First-principles data

Zr4CN3 (Pm-3m, no. 221) was studied in HSE06, where its cell volume per atom equals 12.1 Å³ per atom.